First-principles data

Ba₂SnTiO₆ (space group Fm3̄m) was studied in DFT-HSE06, where its theoretical smallest direct gap equals 4.274 eV.

cubic SrTiO3 (space group Pm-3m) (at 4.5 GPa) was studied in rVV10, where its theoretical smallest direct gap equals 2.219 eV. Experimentally, SrTiO3 (Pm-3m) at ambient pressure has a smallest direct gap of 3.74 eV (photoelectrolysis quantum efficiency).

Within HSE06@PBE, HfSiO₄ (space group P6̄m2) (-4.5% biaxial strain in the (0001) plane, other dimensions held) is found to have a theoretical smallest direct gap of 6.307 eV.

GaAl₂P₂As (space group Imm2) was studied in GW (G0W0 from PBE), where its theoretical smallest direct gap equals 2.365 eV.

Within GW (G0W0 from PBE), Cd₂SSe (space group P4̄m2) is found to have a theoretical smallest direct gap of 1.462 eV.

Within r²SCAN+D3(BJ), vacancy-ordered double perovskite Cs₂PdI₆ (remark: doubtful: the gap is so narrow that the bands may be crossed or inverted) is found to have a theoretical smallest direct gap of 0.107 eV.

MgSnS₂ (space group P4mm) was studied in HSE06@PBE, where its theoretical smallest direct gap equals 2.127 eV.

Within HSE06@PBE, Sn₃GeS₄Se₄ (space group P3̄m1) is found to have a theoretical smallest direct gap of 1.051 eV.

Within GW (G0W0 from PBE), TiSi₂O₆ (space group C2) (+2% uniaxial strain along [010]) is found to have a theoretical smallest direct gap of 7.368 eV.

Within HSE06@PBE, PbGeC₂ (space group P4̄m2) (+1% uniaxial strain along [110]) is found to have a theoretical smallest direct gap of 1.085 eV.

Within HSE06+D3(BJ), RbNaPb₂Cl₆ (space group P4/mmm) (at 6 GPa) is found to have a theoretical smallest direct gap of 2.819 eV.

Within DFT-PBEsol, KSrI₃ (space group P4/mbm) is found to have a theoretical smallest direct gap of 3.390 eV.